Calculated properties

Crystal	Case	Method	Remark	EB(O 1s) − ⟨EB(O 1s, defect-free film)⟩ [eV]
a-InGaZnO4 (low density, 4.75 g/cc)	O atom (neighbours Ga at 1.84 Å (which has 4 O), Zn at 1.94 Å (4 O), In at 2.12 Å (5 O)), non-defective cell, melt-quench realization 8	r2SCAN ΔSCF	not checked against measurements; a learned potential made the glass	-0.20